Calculated properties

## a 6-layer stack of BN in Ab Bc Ca Ab Ca Bc stacking, sites lettered from the bottom, anions in capitals
r2SCAN+rVV10 results
remark: not checked against measurements
layer 6 contribution to the VBM (layers counted from the bottom): 0.00 %
M-valley conduction band edge Ec relative to the vacuum level on the upper side: -1.373 eV
layer 1 contribution to the CBM (layers counted from the bottom): 2 %
layer 2 contribution to the CBM (layers counted from the bottom): 10 %
layer 3 contribution to the CBM (layers counted from the bottom): 22 %
layer 4 contribution to the CBM (layers counted from the bottom): 47 %

## 6L MoS₂ (AbA/CaC/AbA/BcB/CaC/AbA), stacking listed bottom to top, anions in uppercase
rev-vdW-DF2 with spin-orbit coupling results
remark: not checked against measurements
layer 6 contribution to the VBM (layers counted from the bottom): 18 %
E_CBM at wave vector 0.56 × ΓK w.r.t. the vacuum above the top surface: -4.798 eV
layer 1 contribution to the CBM (layers counted from the bottom): 14 %
layer 2 contribution to the CBM (layers counted from the bottom): 43 %
layer 3 contribution to the CBM (layers counted from the bottom): 29 %
layer 4 contribution to the CBM (layers counted from the bottom): 11 %